First-principles data

LiV2O4 (R-3m) by r2SCAN+U => maximum ρλ over the transport axes 294 ×10⁻¹⁶ Ω m², spin polarisation of the current 100 %
rhombohedral Mg6PtAu (R-3m) by r2SCAN meta-GGA => maximum ρλ over the transport axes 12.2 ×10⁻¹⁶ Ω m²
orthorhombic ZrSb (Cmcm) by r2SCAN meta-GGA => maximum ρλ over the transport axes 36.4 ×10⁻¹⁶ Ω m², spin polarisation of the current 6 %
tetragonal Ba2Mg4GaSi3 (P-4m2) by r2SCAN meta-GGA => maximum ρλ over the transport axes 116 ×10⁻¹⁶ Ω m²